Simulation summary

Crystal & Symmetry & System & Theory & Remark & Result \\
\hline
rhombohedral SbRuO3 & R3c & - & vdW-DF-cx & - & volume 12 Å^3/atom \\
cubic LiScNiGe & F$\bar{4}$3m & - & rVV10 & - & theoretical band-gap energy 0.6 eV \\
tetragonal AlZr$_2$Sn & I4/mmm & - & PBEsol & - & K$_0$ 110 GPa \\
ZnLaYAl & F-43m & - & PBEsol & without LO-TO splitting & highest-frequency Γ mode without LO–TO splitting 222 1/cm \\
orthorhombic In$_2$Ga$_3$N$_2$As$_3$ & Imm2 & - & optPBE-vdW & - & E$_f$ -0.1 eV/atom \\
tetragonal Au$_5$AgZn & P4/mmm & - & PET-OMAD-S (machine-learned potential) & - & minimum optical phonon frequency ω$_{min}$ at the Γ point (imaginary modes negative) 56.70 1/cm \\
monoclinic Sr$_2$HgO$_2$Cl$_2$ & C2/m & - & GW (G₀W₀@PBE) & - & theoretical lowest direct bandgap 5.759 eV \\
TaNbPt8 & P4/m & - & PET-OMAD-S (machine-learned potential) & - & volume 15 Å^3/atom \\
tetragonal CaHfSb & P4/nmm & - & r²SCAN & - & volume 26 Å^3/atom \\
CsRb2InCl4 & P2/m & - & r2SCAN+rVV10 & - & electron effective mass 0.69 m0 \\
monoclinic ZrS$_2$ & C2/m & - & PET-OMat-S+D3(BJ) (machine-learned potential) & - & volume 22 Å^3/atom \\
HfPbGe2O8 & P2/m & - & PBEsol & - & theoretical lowest direct bandgap 0.476 eV \\
orthorhombic ordered Cd$_{0.75}$Zn$_{0.25}$Te$_{0.75}$S$_{0.25}$ & Pmm2 & uniaxially strained by +1% along [001] & TASK & - & theoretical band-gap energy 1.6 eV \\
hexagonal Sc$_3$Au$_2$Zn$_3$ & P$\bar{6}$2m & - & HSE06 & - & theoretical band-gap energy 0.0 eV \\
tetragonal Y$_4$InZn & P4/mmm & - & HSE06 & - & average DOS within approximately ±0.2 eV of the Fermi level 0.804 states/eV per atom; polycrystalline shear modulus in the Voigt-Reuss-Hill approximation 33.13 GPa; E$_{Hill}$ 81.99 GPa; second-order elastic constant C$_{11}$ 88.62 GPa; second-order elastic constant C$_{12}$ 26.70 GPa; second-order elastic constant C$_{13}$ 40.61 GPa \\
cubic MgNbCu$_4$ & F$\bar{4}$3m & - & PET-MAD-S 1.6 (machine-learned potential) & - & E$_f$ 0.0 eV/atom \\
hexagonal GaB$_2$ & P6/mmm & - & PBEsol & - & volume 9 Å^3/atom \\
AuInSb2 & P4/mmm & - & PET-OMat-S (machine-learned potential) & - & E$_f$ 0.1 eV/atom \\
orthorhombic Ga$_4$NP$_2$Sb & Pmm2 & - & PET-OMat-S (machine-learned potential) & - & Debye temperature from elastic constants 337.7 K \\
hexagonal Ba$_2$Al$_3$Si & P$\bar{6}$m2 & - & r²SCAN & - & volume 30 Å^3/atom \\
cubic BaMg$_3$Se$_4$ & Pm$\bar{3}$m & - & r²SCAN & - & electron effective mass 0.22 m0 \\
NaInSeTe & R3m & - & SCAN0 & - & theoretical lowest direct bandgap 2.156 eV \\
La2Ag2SiZn & P3m1 & - & PBEsol & - & basal-plane ρλ 19.10 10⁻¹⁶ Ω m²; product of resistivity and electron mean free path along the c direction 12.75 10⁻¹⁶ Ω m²; Voigt-Reuss-Hill Poisson ratio ν$_{VRH}$ 0.423 \\
KLi2Sb & R3m & - & HSE06 & - & electron effective mass 0.23 m0 \\